Simulation summary

GeNdSc (space group I4/mmm) / r2SCAN / mean vibrational wavenumber of the Nd sublattice: 99 cm-1 / mean vibrational wavenumber of the Sc sublattice: 172 cm-1 / mean vibrational wavenumber of the Ge sublattice: 140 cm-1